First-principles data

When InAs0.1875P0.8125/In0.4375Ga0.5625As on InP(001) is calculated with HSE06+SOC, the conduction band discontinuity ΔEc (positive if higher in the second layer) is -0.211 eV, the valence band discontinuity ΔEv (positive if higher in the first layer) is -0.328 eV, the calculated Eg(first layer) is 1.166 eV and the calculated Eg(second layer) is 0.627 eV.